Computed values

PET-OMat-S (machine-learned potential) run on lutetium iron antimonide Lu3FeSb in P4/mmm, tetragonal, in the La3FeSb lattice finished: lowest zone-center optical phonon frequency (negative if imaginary) = -33.63 cm^-1
MACE-MPA-0 (machine-learned potential) run on Hf-Ni-Zn compound HfNiZn2 in F-43m, cubic finished: lowest zone-center optical phonon frequency (negative if imaginary) = 123.8 cm^-1
PET-OMAD-S (machine-learned potential) run on Lu-Ti-Ga compound LuTi2Ga4 in I4/mmm, tetragonal finished: lowest zone-center optical phonon frequency (negative if imaginary) = 63.46 cm^-1
rVV10 run on GeSn2Se6 in C2/m finished: lowest zone-center optical phonon frequency (negative if imaginary) = 32.01 cm^-1
HSE06 hybrid DFT run on silver zinc tin sulfide Ag2ZnSnS4 in Pc, monoclinic finished: lowest zone-center optical phonon frequency (negative if imaginary) = 36.77 cm^-1
PET-OMat-S (machine-learned potential) run on Nb2IrPt5 in I4/mmm, -3% uniaxial strain along [100], other dimensions held finished: lowest zone-center optical phonon frequency (negative if imaginary) = 67.81 cm^-1
r2SCAN meta-GGA run on Ta-W-Nb-Ni compound Ta3W6NbNi2 in Immm, orthorhombic finished: lowest zone-center optical phonon frequency (negative if imaginary) = 109.3 cm^-1
rVV10 run on titanium tin platinum selenide TiSnPt2Se8 in P2/m, monoclinic finished: lowest zone-center optical phonon frequency (negative if imaginary) = -116.1 cm^-1
HSE06+D3(BJ) run on magnesium thorium bromide MgThBr6 in C2/m, monoclinic finished: lowest zone-center optical phonon frequency (negative if imaginary) = 40.82 cm^-1
Stillinger-Weber (force field) run on cadmium zinc selenide Cd3Zn4Se7 in R3m, rhombohedral, -2% isotropic strain within the (0001) plane finished: lowest zone-center optical phonon frequency (negative if imaginary) = 28.02 cm^-1
r2SCAN meta-GGA run on SrC2N2Se2 in C2/c finished: lowest zone-center optical phonon frequency (negative if imaginary) = 30.45 cm^-1, orientationally averaged electronic relative permittivity εr,∞ = 3.476, static refractive index n(0) averaged over directions = 1.864
DFT (PBEsol) run on barium ruthenium rhodium germanide Ba2RuRhGe2 in P-4m2, tetragonal, [100] axis strained by +1%, remaining dimensions unchanged finished: lowest zone-center optical phonon frequency (negative if imaginary) = 71.53 cm^-1